At the r2SCAN+rVV10 level, AgAlSe2 (103) with an AgInSe2 (103) overlayer shows a work of separation of 1.34 J/m^2, a minimum distance across the interface of 2.38 Å and a dipole at the interface of -0.56 eV.
According to r2SCAN with HSE06 band edges, a Ba/CdS (0001) Schottky junction (remark: this method failed a lab check: a barrier's change between two contacts on one III–V crystal; this method failed a lab check: a barrier's change between two nitrides or other such compounds on Si or Ge) has an E_c − E_F at the interface of -0.33 eV and an E_F − E_v at the interface of 2.49 eV.